First-principles data

Compound, Symmetry, Method, Result
Y₅Sc₄In₄, No. 87, r²SCAN, resistivity times mean free path along worst axis 49.0 ×10⁻¹⁶ Ω m²
TaW₃, No. 63, r²SCAN, resistivity times mean free path along worst axis 13.3 ×10⁻¹⁶ Ω m²
La₅Sn₂As, No. 140, r²SCAN, resistivity times mean free path along worst axis 41.1 ×10⁻¹⁶ Ω m²; spin polarisation of current 24 %
La₂NiIr₂, No. 71, r²SCAN, resistivity times mean free path along worst axis 36.8 ×10⁻¹⁶ Ω m²
Hf₂PtP, No. 11, r²SCAN, resistivity times mean free path along worst axis 55.2 ×10⁻¹⁶ Ω m²
marcasite-type CuSe₂, -, r²SCAN, resistivity times mean free path along worst axis 16.2 ×10⁻¹⁶ Ω m²
La₂Ni₄Ga₃Al, No. 115, r²SCAN, resistivity times mean free path along worst axis 25.5 ×10⁻¹⁶ Ω m²
LiMnBr₄, No. 10, r2SCAN+U+rVV10, resistivity times mean free path along worst axis 250 ×10⁻¹⁶ Ω m²; spin polarisation of current 100 %
Sr₃Au₄Zn₄, No. 71, r²SCAN, resistivity times mean free path along worst axis 18.3 ×10⁻¹⁶ Ω m²
Ba2AgAl3Sn4, P-4m2, r²SCAN, resistivity times mean free path along worst axis 116 ×10⁻¹⁶ Ω m²
Pt₂Cu₃Au₃, No. 71, r²SCAN, resistivity times mean free path along worst axis 11.4 ×10⁻¹⁶ Ω m²
Rh₄PdIn₅, No. 123, r²SCAN, resistivity times mean free path along worst axis 16.6 ×10⁻¹⁶ Ω m²
Y₆GeSe₅, No. 12, r²SCAN, resistivity times mean free path along worst axis 19.9 ×10⁻¹⁶ Ω m²
Sr₂Ru₂Rh₃B₄, No. 69, r²SCAN, resistivity times mean free path along worst axis 23.8 ×10⁻¹⁶ Ω m²
Sr₂AuIn₈, No. 123, r²SCAN, resistivity times mean free path along worst axis 20.1 ×10⁻¹⁶ Ω m²
RhCu₂, No. 164, r²SCAN, resistivity times mean free path along worst axis 11.9 ×10⁻¹⁶ Ω m²